Crystal; Space group; System; Theory; Remark; Result
CaHfPt2Sn; I-4m2; -; hybrid DFT (HSE06); -; average volume per atom 22.0 Å³/atom
Sr3Al2As4; C2/c; +1.5% biaxial strain in the (100) plane, other dimensions held; DFT (PBEsol); doubtful; "average high-frequency dielectric constant 9.559; isotropically averaged refractive index n(λ → ∞) 3.092"
MnPd7; Fm-3m; on the lattice of MnFe7; WC; -; "density of electronic states g(E) within roughly 0.2 eV on either side of the Fermi level 1.170 states/eV per atom; spin polarization near E_F -0.36 %; highest spin magnetic moment among all atomic sites 3.875 Bohr magnetons"
A15 V3Ir; -; -; DFT (LDA); -; density of electronic states g(E) within roughly 0.4 eV on either side of the Fermi level 0.796 states/eV per atom
MgCdO2; Pmmn; -; PET-MAD-S 1.6 (machine-learned potential); -; "lowest ω_opt(Γ) (< 0 if imaginary) 97.10 cm-1; lattice thermal conductivity at 300 K, averaged over x, y and z 6.416 W m-1 K-1; κ_l,avg (300 K, no isotope scattering) 6.473 W m-1 K-1"
CdZnGeSe4; I-4; +2.4% uniaxial strain along [100], other dimensions held; TASK; -; calculated bandgap 1.96 eV
Al2NP; R3m; -1.5% biaxial strain in the (0001) plane; DFT (r2SCAN); -; "unit-cell parameter a 3.406 Å; unit cell dimension c 17.46 Å; density ρ 2.810 g/cc; mean nearest-neighbour distance 2.015 Å; shortest P–neighbor distance in the first coordination shell 2.231 Å; distance from phosphorus to the furthest atom in its first coordination sphere 2.334 Å"
KBaSb; P4/nmm; -; DFT (PBEsol); doubtful: the cell is unstable against strain in DFT; "C11 20.41 GPa; C12 1.23 GPa; C13 11.31 GPa; C33 26.41 GPa; C44 -5.23 GPa"
MgCdS2; R-3m; -; N12; -; lowest ω_opt(Γ) (< 0 if imaginary) 62.18 cm-1
LiTiPtTl; F-43m; -; DFT (r2SCAN); -; average volume per atom 16.3 Å³/atom
NbTaRuC; P-6m2; -; DFT (r2SCAN); -; density of electronic states g(E) within roughly 0.2 eV on either side of the Fermi level 0.584 states/eV per atom
MgCaZn3O5; Imm2; -; hybrid DFT (HSE06); -; effective mass of electrons 0.32 mₑ